DFT results

## HCOOH adsorbed on the Ru(0001) surface precovered with 5.9 × 10^14 CH₃/cm², in-plane cell area 1.02 nm²
rev-vdW-DF2 results
shortest O-Ru distance (adsorbate O, surface Ru): 2.21 Å
max. O-C bond length (adsorbate): 1.31 Å
r(C–H) within the adsorbate: 1.10 Å
r(O–H) within the adsorbate: 1.04 Å